Simulation summary

Compound, Case, Functional, Remark, Result
dissociation of adsorbed SiHI into adsorbed SiI and H on Mo(321), -, r2SCAN+rVV10//rev-vdW-DF2, not checked against measurements, reaction energy for separately adsorbed reactants and products -0.50 eV
the reaction BHOC(CF3)(CHC(CF3)(O))* → hfac* + BH* on Ru(0001), hfac: hexafluoroacetylacetonate, r2SCAN+rVV10//rev-vdW-DF2, not checked against measurements, reaction energy for separately adsorbed reactants and products 0.51 eV
"*COOH → *CO2 + *H on t-MoSi2(112) (tetragonal phase, Si-terminated)", -, RPBE//rev-vdW-DF2, not checked against measurements, reaction energy for separately adsorbed reactants and products -0.83 eV
"SiOCH, modeled as methylated amorphous SiO2 with 2.8 Si-CH3 and 1.4 OH per nm²", "reaction O-H* + Ru(acac)2(CO)2 → O-Ru(acac)(CO)2* + Hacac (Ru(acac)2(CO)2 = bis(acetylacetonato)dicarbonylruthenium) at a full inhibitor layer of (dimethylamino)trimethylsilane (bound by SiMe3(NMe2) + H* → SiC3H9* + C2H7N; 0.7 per nm²), 1.45 nm² cell", ωB97M-V//r2SCAN+rVV10, not checked against measurements; one patch of a glass that a learned potential made; the slab may have a lower form, "ΔEr for forming the adsorbed products from the non-interacting reactants 0.17 eV; overall reaction energy, separated reactants to separated products 1.56 eV"
the reaction CH3C(O)NCH2* + O* → CH3C(O)NCH* + OH* on Cu(111), -, r2SCAN+rVV10//rev-vdW-DF2, not checked against measurements, reaction energy for separately adsorbed reactants and products 0.16 eV
conversion of adsorbed CH3C(O)CHCHCHCH and adsorbed oxygen into adsorbed CH3C(O)CHCCHCH and adsorbed OH on Ir(111), -, rev-vdW-DF2, not checked against measurements, reaction energy for separately adsorbed reactants and products -0.03 eV
the reaction TiF2* + H* → TiF* + HF* on Si-terminated C49-TiSi2(021) (axes a < c < b), -, r2SCAN+rVV10//rev-vdW-DF2, this method puts whole depositions too far uphill; the surface itself rearranges, reaction energy for separately adsorbed reactants and products 1.67 eV